Crystal & Symmetry & System & Functional & Mean outward NN displacement Δr around the defect [Å] & Maximum host-atom displacement Δr_max [Å] \\
\hline
hexagonal Ge₃Si₃N₈ & P6̄, hexagonal & neutral germanium vacancy (V_Ge), 28-atom cell & PBEsol & 0.038 & 0.177 \\